Relaxed structures from a DFT study of NH2NH adsorbed on Ru(0001) precovered with 5.9 C2H5 per nm²

They can include metastable forms and reference structures, such as a clean host or a free molecule. Learned potentials proposed many of the starting structures, and made any amorphous part.

A slab (C12H33N2Ru64), relaxed in rev-vdW-DF2 with the first 32 atoms held:
111
Lattice="10.8425 0 0 -5.4212 9.3898 0 0 0 25" pbc="T T F"
Ru 0 1.565 6
Ru 2.711 1.565 6
Ru 5.421 1.565 6
Ru 8.132 1.565 6
Ru -1.355 3.912 6
Ru 1.355 3.912 6
Ru 4.066 3.912 6
Ru 6.777 3.912 6
Ru -2.711 6.26 6
Ru 0 6.26 6
Ru 2.711 6.26 6
Ru 5.421 6.26 6
Ru -4.066 8.607 6
Ru -1.355 8.607 6
Ru 1.355 8.607 6
Ru 4.066 8.607 6
Ru 1.355 0.783 8.138
Ru 4.066 0.783 8.138
Ru 6.777 0.783 8.138
Ru 9.487 0.783 8.138
Ru 0 3.13 8.138
Ru 2.711 3.13 8.138
Ru 5.421 3.13 8.138
Ru 8.132 3.13 8.138
Ru -1.355 5.477 8.138
Ru 1.355 5.477 8.138
Ru 4.066 5.477 8.138
Ru 6.777 5.477 8.138
Ru -2.711 7.825 8.138
Ru 0 7.825 8.138
Ru 2.711 7.825 8.138
Ru 5.421 7.825 8.138
Ru 0.017 1.553 10.224
Ru 5.439 1.562 10.241
Ru 6.785 3.898 10.249
Ru 2.704 1.573 10.272
Ru 8.117 1.576 10.259
Ru -1.368 3.929 10.277
Ru 1.36 3.928 10.276
Ru 4.081 3.891 10.261
Ru -2.691 6.247 10.309
Ru 0 6.251 10.273
Ru 2.716 6.254 10.28
Ru 5.44 6.274 10.274
Ru -4.077 8.615 10.272
Ru -1.345 8.59 10.258
Ru 1.364 8.598 10.251
Ru 4.096 8.585 10.271
Ru 4.048 0.808 12.292
Ru 6.742 0.76 12.332
Ru 9.508 0.783 12.275
Ru -0.004 3.115 12.279
Ru 2.698 3.158 12.33
Ru 5.448 3.174 12.344
Ru 6.807 5.432 12.321
Ru 4.105 5.453 12.296
Ru -2.72 7.834 12.315
Ru 2.718 7.83 12.322
Ru 0.039 7.858 12.344
Ru 1.43 0.771 12.361
Ru 8.193 3.045 12.395
Ru 1.391 5.42 12.391
Ru -1.333 5.507 12.437
Ru 5.434 7.809 12.421
N 0.87 8.938 14.002
C 2.579 0.307 14.12
H 9.634 1.108 14.102
C 9.269 2.222 14.107
C 5.405 4.376 14.104
H 3.699 0.628 14.171
H 2.571 3.548 14.202
H 4.587 5.172 14.199
H -0.582 2.734 14.295
C 1.823 4.431 14.293
H 6.343 4.993 14.285
H -2.776 8.58 14.288
N 2.091 8.257 14.364
H 0.896 3.912 14.586
C -1.459 5.503 14.613
C 5.191 7.791 14.598
H -2.506 5.245 14.846
H 4.216 7.315 14.765
H 5.047 8.861 14.815
H 0.339 9.228 14.835
H -0.866 4.622 14.896
H 1.899 7.407 14.911
H 2.733 8.867 14.89
H -3.651 7.024 15.176
H 4.242 2.995 15.328
C 5.224 3.487 15.346
H 0.021 6.926 15.335
C 2.02 0.905 15.423
H 7.635 1.616 15.41
H 2.117 1.998 15.422
H 5.98 2.697 15.372
H 3.194 5.78 15.413
H -1.614 7.571 15.367
H 0.955 0.671 15.548
C 8.526 2.261 15.451
C -1.026 6.655 15.514
C 2.306 5.149 15.563
C 6.194 7.198 15.599
H 8.194 3.278 15.698
H 1.496 5.773 15.969
H 5.848 6.229 15.99
H 2.556 0.515 16.308
H 9.17 1.909 16.279
H 5.298 4.07 16.284
H 2.557 4.428 16.363
H -4.515 7.857 16.473
H -1.123 6.376 16.582

A slab (C12H33N2Ru64), relaxed in rev-vdW-DF2 with the first 32 atoms held:
111
Lattice="10.8425 0 0 -5.4212 9.3898 0 0 0 25" pbc="T T F"
Ru 0 1.565 6
Ru 2.711 1.565 6
Ru 5.421 1.565 6
Ru 8.132 1.565 6
Ru -1.355 3.912 6
Ru 1.355 3.912 6
Ru 4.066 3.912 6
Ru 6.777 3.912 6
Ru -2.711 6.26 6
Ru 0 6.26 6
Ru 2.711 6.26 6
Ru 5.421 6.26 6
Ru -4.066 8.607 6
Ru -1.355 8.607 6
Ru 1.355 8.607 6
Ru 4.066 8.607 6
Ru 1.355 0.783 8.138
Ru 4.066 0.783 8.138
Ru 6.777 0.783 8.138
Ru 9.487 0.783 8.138
Ru 0 3.13 8.138
Ru 2.711 3.13 8.138
Ru 5.421 3.13 8.138
Ru 8.132 3.13 8.138
Ru -1.355 5.477 8.138
Ru 1.355 5.477 8.138
Ru 4.066 5.477 8.138
Ru 6.777 5.477 8.138
Ru -2.711 7.825 8.138
Ru 0 7.825 8.138
Ru 2.711 7.825 8.138
Ru 5.421 7.825 8.138
Ru -0.001 1.561 10.243
Ru 5.439 1.562 10.242
Ru 1.356 3.93 10.243
Ru 2.698 1.567 10.255
Ru 8.128 1.573 10.266
Ru -1.359 3.925 10.278
Ru 4.08 3.891 10.259
Ru 6.792 3.895 10.266
Ru -2.695 6.247 10.314
Ru -0.002 6.255 10.267
Ru 2.719 6.26 10.27
Ru 5.433 6.276 10.277
Ru -4.081 8.617 10.271
Ru -1.346 8.588 10.255
Ru 1.359 8.599 10.254
Ru 4.097 8.602 10.286
Ru 6.755 0.747 12.319
Ru 4.038 0.806 12.283
Ru 9.521 0.789 12.306
Ru 0.014 3.14 12.305
Ru 2.684 3.146 12.299
Ru 5.414 3.178 12.341
Ru 4.087 5.439 12.301
Ru 6.791 5.452 12.318
Ru -2.727 7.845 12.317
Ru 2.714 7.83 12.321
Ru 0.03 7.851 12.343
Ru 1.405 0.761 12.358
Ru 8.142 3.058 12.399
Ru 1.363 5.418 12.361
Ru -1.35 5.523 12.433
Ru 5.425 7.793 12.442
N 0.864 8.91 13.998
C 2.567 0.264 14.093
H 2.359 3.319 14.112
C 1.517 4.137 14.099
H 3.679 0.616 14.155
C 5.235 4.286 14.154
H 4.439 5.123 14.186
H -2.757 8.528 14.233
H 0.591 3.491 14.259
H 6.183 4.858 14.349
N 2.082 8.229 14.37
H 9.668 1.07 14.517
C 8.063 2.594 14.511
H 7.157 1.982 14.634
C -1.579 5.639 14.6
C 5.129 7.678 14.625
H -2.654 5.506 14.793
H 4.186 7.123 14.761
H 4.895 8.731 14.836
H 0.336 9.215 14.828
H -1.101 4.693 14.897
H 1.887 7.373 14.909
H 2.716 8.837 14.907
H 7.876 3.55 15.022
C 9.23 1.871 15.165
H 3.99 2.916 15.32
C 1.996 0.787 15.422
H -0.769 2.54 15.39
C 4.93 3.474 15.423
H 2.679 5.423 15.437
H -0.018 6.981 15.353
H -1.615 7.699 15.38
H 2.017 1.883 15.45
C 1.776 4.792 15.466
C -1.078 6.752 15.515
H -3.705 7.526 15.548
H 0.954 0.475 15.557
H 5.727 2.747 15.623
C 6.108 7.184 15.692
H 0.924 5.406 15.77
H 6.146 6.09 15.759
H 8.946 1.375 16.116
H 2.576 0.417 16.288
H 1.932 4.041 16.263
H 4.846 4.127 16.312
H -1.2 6.464 16.578
H 5.792 7.545 16.69

A slab (C12H33N2Ru64), relaxed in rev-vdW-DF2 with the first 32 atoms held:
111
Lattice="10.8425 0 0 -5.4212 9.3898 0 0 0 25" pbc="T T F"
Ru 0 1.565 6
Ru 2.711 1.565 6
Ru 5.421 1.565 6
Ru 8.132 1.565 6
Ru -1.355 3.912 6
Ru 1.355 3.912 6
Ru 4.066 3.912 6
Ru 6.777 3.912 6
Ru -2.711 6.26 6
Ru 0 6.26 6
Ru 2.711 6.26 6
Ru 5.421 6.26 6
Ru -4.066 8.607 6
Ru -1.355 8.607 6
Ru 1.355 8.607 6
Ru 4.066 8.607 6
Ru 1.355 0.783 8.138
Ru 4.066 0.783 8.138
Ru 6.777 0.783 8.138
Ru 9.487 0.783 8.138
Ru 0 3.13 8.138
Ru 2.711 3.13 8.138
Ru 5.421 3.13 8.138
Ru 8.132 3.13 8.138
Ru -1.355 5.477 8.138
Ru 1.355 5.477 8.138
Ru 4.066 5.477 8.138
Ru 6.777 5.477 8.138
Ru -2.711 7.825 8.138
Ru 0 7.825 8.138
Ru 2.711 7.825 8.138
Ru 5.421 7.825 8.138
Ru 4.076 3.908 10.244
Ru 6.783 3.903 10.232
Ru 5.408 6.243 10.25
Ru -2.704 6.267 10.245
Ru 0.02 1.562 10.273
Ru 2.696 1.562 10.271
Ru 5.432 1.564 10.264
Ru 8.135 1.581 10.251
Ru -1.338 3.905 10.27
Ru 1.358 3.891 10.285
Ru 0.003 6.27 10.271
Ru 2.713 6.255 10.269
Ru -4.051 8.621 10.28
Ru -1.35 8.591 10.284
Ru 1.345 8.607 10.284
Ru 4.07 8.621 10.258
Ru 4.061 0.762 12.302
Ru 6.777 0.815 12.319
Ru 9.482 0.835 12.316
Ru 5.361 3.117 12.347
Ru 8.118 3.08 12.344
Ru 2.77 3.151 12.338
Ru 1.349 5.44 12.33
Ru 6.742 5.438 12.29
Ru -1.422 5.513 12.327
Ru 4.057 5.572 12.35
Ru 2.717 7.817 12.306
Ru 5.418 7.814 12.289
Ru 1.349 0.753 12.408
Ru 0.041 3.202 12.408
Ru -2.707 7.783 12.354
Ru 0.051 7.842 12.427
N -2.349 6.487 13.988
C 8.101 1.811 14.08
C 4.063 6.911 14.068
H 7.202 1.087 14.174
H 8.989 1.086 14.22
C 4.301 2.936 14.222
H 3.202 3.286 14.24
H 1.045 5.262 14.197
H 3.171 7.638 14.184
H 4.943 7.657 14.169
C 0.372 4.315 14.29
N 7.291 5.781 14.342
H 3.93 0.767 14.448
H -0.614 4.769 14.495
C 1.143 0.736 14.57
C 0.122 7.83 14.639
H 0.103 1.029 14.789
H 1.749 1.623 14.782
H 4.763 3.753 14.797
H -1.835 6.789 14.828
H -0.102 6.774 14.842
H -0.784 8.415 14.847
H 7.504 4.928 14.875
H 6.668 6.391 14.887
C 4.363 1.635 15.006
H 5.392 1.364 15.269
C 8.039 2.577 15.412
C 4.064 6.171 15.416
H -2.863 8.64 15.364
H 1.744 9.141 15.424
H 7.071 3.096 15.498
H 8.853 3.314 15.481
H 3.177 5.528 15.509
H 4.94 5.514 15.519
H -4.573 8.172 15.522
C -3.876 9.026 15.546
H 1.899 3.423 15.632
C 0.85 3.749 15.635
C 1.19 8.223 15.661
H 1.93 7.424 15.792
H 3.767 1.675 15.939
H 0.243 2.886 15.946
H 8.126 1.906 16.287
H 4.071 6.871 16.271
H 0.755 4.523 16.421
H 1.522 0.018 16.586
H 0.725 8.38 16.652

A slab (C12H33N2Ru64), relaxed in rev-vdW-DF2 with the first 32 atoms held:
111
Lattice="10.8425 0 0 -5.4212 9.3898 0 0 0 25" pbc="T T F"
Ru 0 1.565 6
Ru 2.711 1.565 6
Ru 5.421 1.565 6
Ru 8.132 1.565 6
Ru -1.355 3.912 6
Ru 1.355 3.912 6
Ru 4.066 3.912 6
Ru 6.777 3.912 6
Ru -2.711 6.26 6
Ru 0 6.26 6
Ru 2.711 6.26 6
Ru 5.421 6.26 6
Ru -4.066 8.607 6
Ru -1.355 8.607 6
Ru 1.355 8.607 6
Ru 4.066 8.607 6
Ru 1.355 0.783 8.138
Ru 4.066 0.783 8.138
Ru 6.777 0.783 8.138
Ru 9.487 0.783 8.138
Ru 0 3.13 8.138
Ru 2.711 3.13 8.138
Ru 5.421 3.13 8.138
Ru 8.132 3.13 8.138
Ru -1.355 5.477 8.138
Ru 1.355 5.477 8.138
Ru 4.066 5.477 8.138
Ru 6.777 5.477 8.138
Ru -2.711 7.825 8.138
Ru 0 7.825 8.138
Ru 2.711 7.825 8.138
Ru 5.421 7.825 8.138
Ru 4.088 3.896 10.24
Ru 2.719 6.25 10.236
Ru 1.351 8.601 10.248
Ru 4.083 8.609 10.243
Ru 2.702 1.547 10.284
Ru 0.007 1.55 10.287
Ru 5.429 1.567 10.26
Ru 8.133 1.577 10.267
Ru -1.368 3.899 10.276
Ru 1.365 3.907 10.259
Ru 6.794 3.889 10.278
Ru -2.702 6.251 10.262
Ru 0.027 6.27 10.261
Ru 5.413 6.272 10.27
Ru -4.084 8.617 10.287
Ru -1.336 8.599 10.273
Ru 4.076 0.765 12.312
Ru 6.833 0.784 12.347
Ru 0.015 3.138 12.314
Ru 2.731 3.111 12.313
Ru 1.306 5.436 12.324
Ru 4.046 5.434 12.305
Ru -1.321 5.494 12.302
Ru 6.745 5.488 12.303
Ru -2.703 7.842 12.286
Ru 2.699 7.791 12.296
Ru 1.337 0.783 12.414
Ru 9.43 0.752 12.353
Ru 5.383 3.149 12.365
Ru 8.136 3.184 12.432
Ru 5.455 7.758 12.384
Ru -0.043 7.861 12.379
N 8.115 0.402 14.003
C 4.191 3.818 14.046
C 0.322 4.824 14.109
H 3.901 4.952 14.126
H 3.14 3.327 14.159
H 0.054 3.716 14.228
H 6.541 5.757 14.177
C 6.239 6.877 14.222
H -0.689 5.324 14.255
N 2.653 8.397 14.359
H 4.046 0.745 14.478
H -3.645 7.366 14.49
C -0.664 8.036 14.452
C 1.218 0.617 14.588
C 8.21 3.229 14.627
H -1.648 7.537 14.584
H 0.224 0.158 14.708
H 8.118 1.004 14.838
H 9.048 2.531 14.802
H 7.264 2.696 14.815
H 1.777 8.167 14.845
H -3.466 9.224 14.82
H 3.467 8.127 14.923
H 0.019 7.394 15.035
C 4.683 0.035 15.072
H 5.672 0.51 15.152
H -2.675 5.382 15.23
H 1.569 6.162 15.329
C 4.811 3.567 15.429
C 1.146 5.15 15.368
H 4.409 6.424 15.373
H 5.748 4.124 15.53
H 1.988 4.455 15.463
C 5.385 6.918 15.499
C 1.36 1.715 15.632
H 2.324 2.24 15.576
H 0.56 2.465 15.566
H 5.034 2.504 15.574
C -2.494 4.378 15.64
H 5.227 7.963 15.813
H 4.212 0.031 16.075
H -1.489 4.4 16.085
H 4.138 3.889 16.246
H 0.544 5.066 16.291
H 5.895 6.419 16.343
H 7.648 4.246 16.483
H 1.301 1.279 16.649
